We ran r2SCAN+rVV10 on SSb5Sr8 (space group I-4) and found that its second-order elastic constant C16 is -5.7 GPa.